DFT results

crystal & symmetry & method & result \\
\hline
NaPb2NpBr8 & P2/m, monoclinic & HSE06 hybrid DFT & calculated smallest valence-to-conduction band separation at the same k-point 3.34 eV \\
C11H12F2N4O3 & P21, monoclinic & HSE06 hybrid DFT & calculated smallest valence-to-conduction band separation at the same k-point 4.37 eV; calculated band gap in the presence of spin-orbit coupling 4.32 eV \\
C12H8N2O5 & C2/c, monoclinic & HSE06 hybrid DFT & calculated smallest valence-to-conduction band separation at the same k-point 2.94 eV; calculated band gap in the presence of spin-orbit coupling 2.94 eV \\
Rb3TlTh2S6 & C2/m, monoclinic & HSE06 hybrid DFT & calculated smallest valence-to-conduction band separation at the same k-point 2.52 eV; calculated band gap in the presence of spin-orbit coupling 2.23 eV; calculated direct band gap with SOC 2.51 eV \\